ordered Al₀.₂₅Ga₀.₇₅ (Pm3̄m, cubic) | r2SCAN meta-GGA (remark: doubtful) | ΔE_mix vs. Fm3̄m Al and Fm3̄m Ga: 29.41 meV/atom